DFT results

According to LAK, TaNb$_5$N$_6$ (No. 187) has a density of states within about 0.4 eV of the Fermi energy of 0.086 states/eV per atom.

At the LDA level, Ba$_2$Pt$_5$Pd$_5$ (No. 65) (biaxial ε$_∥$ = -0.75%, (001) plane) shows a density of states within about 0.4 eV of the Fermi energy of 0.732 states/eV per atom.